Calculated properties

formula, space group, theory, result
ThWBeB₃, #55, HSE, crystallographic density Dx 10.60 g/cm^3; energy relative to competing phases 26 meV atom⁻¹
Mg₃NbN₃F, #160, r²SCAN, crystallographic density Dx 4.31 g/cm^3; energy relative to competing phases 115 meV atom⁻¹; cohesive energy 4.90 eV per atom; D(EF) 0.24 per eV per atom
Hf2Zr6C3, R-3m, r²SCAN, crystallographic density Dx 7.95 g/cm^3; energy relative to competing phases 34 meV atom⁻¹; cohesive energy 6.93 eV per atom; D(EF) 0.49 per eV per atom
Fe₈Co₃Au, #123, r²SCAN, crystallographic density Dx 9.38 g/cm^3; energy relative to competing phases 71 meV atom⁻¹; cohesive energy 4.63 eV per atom; D(EF) 0.46 per eV per atom